Simulation summary

## Sn2GeC in P-4m2
LDA (VWN) results
DOS near E<sub>F</sub> (about ±0.4 eV): 0.206 states/eV per atom

## MoCr<sub>2</sub>Si<sub>6</sub> (molybdenum chromium silicide) in C222, (001) face, 19.3 Å thick film
PBE results
remark: doubtful
work function: 4.22 eV

## Rh-Al compound Rh<sub>2</sub>Al<sub>9</sub> in P2<sub>1</sub>/c, (001) face, 4.3 Å thick film
SevenNet-0 (machine-learned potential) results
E<sub>surf</sub>: 1.29 J/m^2

## WMoS2Se2 in Cm, sheet, 2 layers
PBE0@PBE results
remark: doubtful
ionisation energy: 5.73 eV

## SnSi5 in P2/m
revPBE results
computed energy band gap: 0.00 eV

## AuBeSb in Cmc21
revPBE results
DOS near E<sub>F</sub> (about ±0.4 eV): 0.147 states/eV per atom

## Pd-Zn-Hg compound Pd<sub>6</sub>ZnHg in P-6m2, neutral antisite Zn on the Pd sublattice (site 2 of 2), relative to the pure elements, supercell of 24 atoms
PET-OMat-S (machine-learned potential) results
defect formation energy: -0.91 eV

## Na<sub>2</sub>Te (sodium telluride) in I4/mmm
GW (G0W0 from PBE) results
computed energy band gap: 3.26 eV

## TiGeSi in C2/c, (001) face, 10.9 Å thick film
PET-OMAD-S (machine-learned potential) results
E<sub>surf</sub>: 1.80 J/m^2

## ZrTiSe4 in P2/m, sheet, 2 layers
LDA results
remark: doubtful
DOS near E<sub>F</sub> (about ±0.2 eV): 0.179 states/eV per atom

## TaWS<sub>4</sub> (tantalum tungsten sulfide), ultrathin sheet
MS2 results
computed energy band gap: 0.00 eV

## Ti<sub>3</sub>MoSi<sub>2</sub>C<sub>6</sub> in C2, neutral Si vacancy, relative to the pure elements, supercell of 36 atoms
LDA results
remark: doubtful: it includes the strain energy of another functional's geometry
defect formation energy: 4.05 eV